GeZrO$_{4}$ (P$\bar{4}$m2); DFT (PBE); density: 5.719 g/cm³; mean distance to the nearest neighbour: 1.960 Å; lattice constant a: 3.465 Å; lattice constant c: 5.512 Å; mean distance from the Ge site to its 4 nearest neighbours: 1.930 Å
Ni$_{3}$Mn (P4/mmm); DFT (PBEsol); density: 8.868 g/cm³; mean distance to the nearest neighbour: 2.421 Å; lattice constant a: 2.913 Å; lattice constant c: 5.098 Å; mean distance from the Ni site to its 8 nearest neighbours: 2.422 Å